DFT results

Formula	Functional	Work of separation [J/m²]	Shortest distance across [Å]	Interface dipole [eV]
rhombohedral GaBO3 (10-11) on a cubic GeTe (100) substrate	r²SCAN+rVV10	0.41	1.84	-0.07